Computed values

Q: What does PET-OMat-S (machine-learned potential) give for a substitutional manganese atom in face-centered cubic Ti (site fraction 1/27)?
A: The ΔE_sub is 0.5 eV.

Q: What does PBE+D3(BJ) give for a phosphorus substitutional on tellurium in TaTe2 (space group P63/mmc) (site fraction 1/16) (remark: doubtful: the cells may differ in a second way, such as a distortion that only some of them made, so their differences needn't come from the stated change)?
A: The ΔE_sub is 0.3 eV.

Task: estimate the DFT (r2SCAN) result for Zr substituting for Gd in GdO (space group F-43m) (1 in 16) (remark: doubtful: it includes the strain energy of another functional's geometry).
Answer: ΔE_sub 1.0 eV

Task: estimate the DFT (LDA) result for a phosphorus substitutional on carbon in Si3C (space group P-4m2) (site fraction 1/8) (remark: doubtful: it includes the strain energy of another functional's geometry).
Answer: ΔE_sub -1.2 eV

Task: estimate the DFT-PBEsol result for S substituting for As (site 1 of 3) in Ga2PAs (space group Pm) (1 in 6) (remark: doubtful).
Answer: ΔE_sub 0.2 eV

Q: What does MACE-MPA-0 (machine-learned potential) give for a lead substitutional on gallium (site 1 of 2) in ordered Ga0.5Al0.5N (space group P3m1) (site fraction 1/8)?
A: The ΔE_sub is 4.0 eV.

Task: estimate the rev-vdW-DF2 result for a gallium substitutional on silicon in cubic SrSi2 (site fraction 1/16) (remark: doubtful: it includes the strain energy of another functional's geometry).
Answer: ΔE_sub -0.3 eV

Q: What does DFT-PBEsol give for Al substituting for Ga (next to 3 As and 1 Sb) in CuPt-ordered Ga2AsSb (space group R3m) (1 in 14)?
A: The ΔE_sub is -0.2 eV.